isolated Pd adatom on H-terminated Ge(100)-(2×1) (one H per dimer atom)
functional: r²SCAN+rVV10
remark: this method missed its lab check on metal adatoms; the adatom is metastable, as it's lower once it enters or rearranges the surface
adsorption energy from the free atom (negative if bound): -3.392 eV

Zn adatom on single-layer 1T-HfS2
functional: HSE06+D3(BJ)//r²SCAN+rVV10
remark: the same calculation in r2SCAN+rVV10 missed its lab check on metal adatoms
adsorption energy from the free atom (negative if bound): -0.377 eV

Si monomer on bare TiC(100)
functional: RPBE
remark: not checked against measurements
adsorption energy from the free atom (negative if bound): -3.439 eV

Ni adatom on Rh(100)
functional: DFT (PBEsol)
remark: the same calculation in r2SCAN+rVV10 missed its lab check on metal adatoms
adsorption energy from the free atom (negative if bound): -4.885 eV

a single P adatom on monolayer WSe2
functional: r²SCAN+rVV10
remark: not checked against measurements
adsorption energy from the free atom (negative if bound): -0.360 eV

a single Mn adatom on Ni(111) under 1.5% of biaxial tension
functional: r²SCAN+rVV10
remark: this method missed its lab check on metal adatoms
adsorption energy from the free atom (negative if bound): -3.428 eV

In monomer on bare TaC(100)
functional: rev-vdW-DF2
remark: the same calculation in r2SCAN+rVV10 missed its lab check on metal adatoms
adsorption energy from the free atom (negative if bound): -2.278 eV

individual tantalum atom adsorbed on the (0001) surface of titanium under an equibiaxial compressive strain of 3%
functional: RPBE
remark: the same calculation in r2SCAN+rVV10 missed its lab check on metal adatoms; the clean slab's structure differs between functionals
adsorption energy from the free atom (negative if bound): -5.708 eV

a single Al adatom on 4H-SiC(0001), with one H on each top Si atom
functional: HSE06+D3(BJ)//r²SCAN+rVV10
remark: the same calculation in r2SCAN+rVV10 missed its lab check on metal adatoms
adsorption energy from the free atom (negative if bound): -0.561 eV

Ti adatom on Nb(110)
functional: RPBE
remark: the same calculation in r2SCAN+rVV10 missed its lab check on metal adatoms; functionals disagree on its spin
adsorption energy from the free atom (negative if bound): -4.086 eV

a single Pb adatom on bare InP(110)
functional: rev-vdW-DF2
remark: the same calculation in r2SCAN+rVV10 missed its lab check on metal adatoms
adsorption energy from the free atom (negative if bound): -2.674 eV

a single Ir adatom on monolayer MoTe2
functional: HSE06+D3(BJ)//r²SCAN+rVV10
remark: the same calculation in r2SCAN+rVV10 missed its lab check on metal adatoms
adsorption energy from the free atom (negative if bound): -3.416 eV

Ti/ML-MoS2 (single adatom) at 3% biaxial tension
functional: r²SCAN+rVV10
remark: this method missed its lab check on metal adatoms; functionals disagree on its spin
adsorption energy from the free atom (negative if bound): -2.718 eV

single Co atom adsorbed on a pseudomorphic Rh bilayer on Cu(111)
functional: DFT (PBEsol)
remark: the same calculation in r2SCAN+rVV10 missed its lab check on metal adatoms; probably depends on the cell's size; the added element's arrangement is assumed
adsorption energy from the free atom (negative if bound): -5.050 eV

a single Co adatom on V(110)
functional: r²SCAN+rVV10
remark: this method missed its lab check on metal adatoms; functionals disagree on its spin; the slab's magnetism may be an artefact
adsorption energy from the free atom (negative if bound): -4.327 eV

isolated gold atom adsorbed on pristine monoclinic ZrO2(-111)
functional: r²SCAN+rVV10
remark: this method missed its lab check on metal adatoms
adsorption energy from the free atom (negative if bound): -1.428 eV

individual copper atom adsorbed on the (111) surface of silver under an equibiaxial compressive strain of 1.5%
functional: RPBE
remark: the same calculation in r2SCAN+rVV10 missed its lab check on metal adatoms
adsorption energy from the free atom (negative if bound): -1.884 eV

N adatom on Zr(0001)
functional: RPBE
remark: not checked against measurements; the adatom is metastable, as it's lower once it enters or rearranges the surface; the program warned about an electronic state; the slab's magnetism may be an artefact
adsorption energy from the free atom (negative if bound): -7.751 eV

H₁/h-BN monolayer (single adatom)
functional: r²SCAN+rVV10
remark: not checked against measurements
adsorption energy from the free atom (negative if bound): -0.070 eV

single Pt adatom on 1.5%-biaxially-tensile-strained graphene
functional: r²SCAN+rVV10
remark: this method missed its lab check on metal adatoms
adsorption energy from the free atom (negative if bound): -1.845 eV

a single O adatom on bare CoSi2(111), ending in a Si-Co-Si trilayer
functional: r²SCAN+rVV10
remark: not checked against measurements
adsorption energy from the free atom (negative if bound): -5.534 eV

individual tantalum atom adsorbed on the (111) surface of gold under an equibiaxial compressive strain of 3%
functional: r²SCAN+rVV10
remark: this method missed its lab check on metal adatoms; the adatom is only metastable, as it can enter the surface; the adatom is metastable, as it's lower once it enters or rearranges the surface; functionals disagree on its spin
adsorption energy from the free atom (negative if bound): -4.424 eV

a single W adatom on one layer of pseudomorphic Cu on Ir(111)
functional: RPBE
remark: the same calculation in r2SCAN+rVV10 missed its lab check on metal adatoms; the adatom is metastable, as it's lower once it enters or rearranges the surface; it's partly embedded in the top layer; the added element's arrangement is assumed
adsorption energy from the free atom (negative if bound): -4.368 eV

single Pt adatom on θ-TaN(0001) carrying a complete NH layer on the next N sites
functional: RPBE
remark: the same calculation in r2SCAN+rVV10 missed its lab check on metal adatoms; an idealized termination
adsorption energy from the free atom (negative if bound): -1.164 eV

Hf adatom on Mo(100)
functional: RPBE
remark: the same calculation in r2SCAN+rVV10 missed its lab check on metal adatoms; probably depends on the cell's size
adsorption energy from the free atom (negative if bound): -6.265 eV

lone Al adatom on an Mg-doped Al(111) surface (1/4 of top-layer sites substituted)
functional: DFT (PBEsol)
remark: the same calculation in r2SCAN+rVV10 missed its lab check on metal adatoms; the added element's arrangement is assumed
adsorption energy from the free atom (negative if bound): -3.183 eV

V adatom on single-layer 1T-ZrS2
functional: r²SCAN+rVV10
remark: this method missed its lab check on metal adatoms; may depend on the cell and k-mesh
adsorption energy from the free atom (negative if bound): -3.838 eV

a single Hf adatom on monolayer WS2
functional: rev-vdW-DF2
remark: the same calculation in r2SCAN+rVV10 missed its lab check on metal adatoms; the adatom is metastable, as it's lower once it enters or rearranges the surface; functionals disagree on its spin
adsorption energy from the free atom (negative if bound): -2.043 eV

a single Ti adatom on Ru(0001) under 1.5% of biaxial tension
functional: r²SCAN+rVV10
remark: this method missed its lab check on metal adatoms
adsorption energy from the free atom (negative if bound): -5.954 eV

Ga monomer on bare AlN(10-10)
functional: r²SCAN+rVV10
remark: this method missed its lab check on metal adatoms
adsorption energy from the free atom (negative if bound): -2.382 eV

Cr adatom on Mg(0001)
functional: r²SCAN+rVV10
remark: this method missed its lab check on metal adatoms
adsorption energy from the free atom (negative if bound): -1.595 eV

a single Ga adatom on TiN(111), with a full layer of NH in the places of the next N
functional: RPBE
remark: the same calculation in r2SCAN+rVV10 missed its lab check on metal adatoms; an idealized termination
adsorption energy from the free atom (negative if bound): -1.684 eV